First-principles data

Sc2Pd2Ge3 (No. 63) was studied in PET-MAD-S 1.6 (machine-learned potential), where its volume equals 17.5 Å³/atom.